Task: estimate the PET-OMat, harmonic, on a structure that the potential relaxed and DFT didn't result for orthorhombic Gd-Ni-Pb compound Gd3Ni2Pb (space group Pnma).
Answer: lowest zone-center optical phonon frequency (MLIP, imaginary shown as negative) 40 1/cm, ω_max(Γ) (MLIP, no LO-TO splitting) 172 1/cm, MLIP-predicted frequency of the softest cell-doubling mode (negative for an unstable mode) 24 1/cm, MLIP minimum phonon frequency ω_min (negative if imaginary, otherwise 0) 0 1/cm, maximum phonon frequency (machine-learning potential) 186 1/cm and first moment of the normalised phonon DOS from a machine-learned potential 96 1/cm